At the LAK on r2SCAN geometries level, a Ga atom (bonded to 4 O; 3.08 Å from the defect) at interstitial H (charge -1; as a hydroxyl; nearest metals In at 2.5 Å, In at 2.5 Å, In at 2.6 Å, Zn at 2.9 Å and Ga at 3.1 Å) in amorphous InGaZnO4 (remark: such values missed their lab check; a learned potential made the glass; metals trap two of the electrons, and in HSE06 such forms are almost never as stable as charge +1; includes a lasting rearrangement of the glass) shows a nuclear quadrupole coupling constant C_Q of ⁷¹Ga of 12.9 MHz.

At the r2SCAN level, Cr2B (I4/mcm) (r2SCAN structure) (remark: the lattice has imaginary phonons at 295 K in one or more functionals) shows a ballistic-limit conductance per cross-sectional area, current crossing the (001) plane of 1.16 ×10¹⁵ S/m², a ballistic-limit conductance per cross-sectional area, current crossing the (100) plane of 0.656 ×10¹⁵ S/m², a ballistic-limit conductance per cross-sectional area, current crossing the (110) plane of 0.675 ×10¹⁵ S/m², a ballistic-limit conductance per cross-sectional area, current crossing the (101) plane of 0.983 ×10¹⁵ S/m² and a ballistic-limit conductance per cross-sectional area, current crossing the (111) plane of 0.902 ×10¹⁵ S/m².

According to LAK on r2SCAN geometries, 3C-SiC:P (F-43m, 1.56% of C sites, [P] = 7.6×10²⁰ cm⁻³) (regularly spaced neutral dopants, constrained to the pristine r2SCAN cell, no SO coupling) (remark: the same calculation in HSE06 missed its lab check) has an electron optical mass (pristine host, rigid-band model, same carrier concentration) of 0.352 m₀ and a ħω_p (unscreened, undoped host in the RBA, equal electron density) of 1.72 eV.

At the r2SCAN+rVV10 level, a short-circuited metal-insulator-metal stack (metal: Cu(110), insulator: wurtzite AlN(0001)) (monodomain ferroelectric 8 cation layers thick, fcc Cu constrained to its in-plane lattice, abrupt interfaces) (remark: not checked against measurements) shows a zero-field surface-normal polarization of the local structure at mid-thickness (layered hexagonal P6₃/mmc phase taken as P = 0) of 131.9 μC/cm2, an electric displacement field (D) at the film midplane of 129.1 μC/cm2, a perpendicular strain ε$_{⊥}$ at the centre of the film, measured from bulk with the same in-plane lattice of -0.2 % and a mean bulk cation–anion polar displacement along the out-of-plane direction of 0.59 Å.